DFT results

[rev-vdW-DF2] monoclinic SnCdBr2I2 (#12): calculated Eg = 1.98 eV
[TM] tetragonal Fe4Al3Si (#123), point defect Pb_{Al} (14-fold site), 1 out of 12 (remark: doubtful: it includes the strain energy of another functional's geometry): ΔE_sub = 3.28 eV
[HISS] Hg2OCl (P-1), S substituting for O, 1 in 8: calculated widest DOS gap near the Fermi level EF = 3.190 eV, calculated HOMO-LUMO gap = 3.190 eV
[DFT (LDA)] monoclinic Ir3Zn7(100) slab (#12), slab thickness = 20.0 Å: DOS near EF (about ±0.2 eV) = 0.329 states/eV per atom
[SG4] trigonal CsRbMgFeH6 (#156): GH = 13.23 GPa, Young's modulus E in the Hill approximation = 32.89 GPa, highest zone-center phonon frequency of the computed cell = 1622 cm-1, excess enthalpy over a mechanical mixture of P-3m1 Rb2MgFeH6 and P-3m1 Cs2MgFeH6 = 1.758 meV per atom, νH = 0.243, longitudinal acoustic velocity (polycrystalline average) = 3.446 km s⁻¹
[HISS] orthorhombic SrAu2SiSe4(100) slab (#23), slab thickness = 9.8 Å: ionisation energy = 6.01 eV
[HISS] VZnPt7 (Imm2): DOS near EF (about ±0.4 eV) = 0.463 states/eV per atom, excess enthalpy over a mechanical mixture of I4/mmm VZn8 and I4/mmm VPt8 = -159.2 meV per atom
[DFT-PBEsol] rhombohedral Sc3Pd2 (#148), point defect W_{Sc} (10-fold site), 1 out of 18: ΔE_sub = 2.55 eV